DFT results

At the r2SCAN meta-GGA level, Y5Rh4Zn (P4/mmm) (remark: metallic, and in good metals electrons carry most of the heat) shows a bulk-to-shear modulus ratio of 2.67, a vl of 4.51 km s⁻¹, a vt of 2.26 km s⁻¹, an average speed of sound of 2.53 km s⁻¹, a Debye temperature of 276 K and a minimum lattice thermal conductivity of 0.67 W/(m K).

At the r2SCAN meta-GGA level, BaAlGe (P-6m2) shows a bulk modulus B of 48 GPa.